formula	case	functional	remark	isotropic hyperfine parameter a for In-115 [MHz]	weakest principal hyperfine coupling to the indium-115 nucleus [MHz]	¹¹⁵In A-tensor principal value (middle by absolute value) [MHz]	largest-magnitude principal value of the ¹¹⁵In hyperfine tensor [MHz]
a-InGaZnO4 (low density, 4.75 g/cc)	In atom (neighbours O at 2.07, 2.16, 2.16, 2.25 and 2.25 Å; nearest metal Ga at 2.97 Å; 2.15 Å from the defect) at an O vacancy (charge +1; the missing O was bonded to 3 In; nearest metals In at 1.8 Å, In at 2.0 Å, In at 2.2 Å, Zn at 3.2 Å and Zn at 3.4 Å)	LAK on r²SCAN geometries	not checked against measurements; a learned potential made the glass; the isotropic part lacks core polarization; this form is never the stable one in HSE06	80.0	71.0	73.0	97.0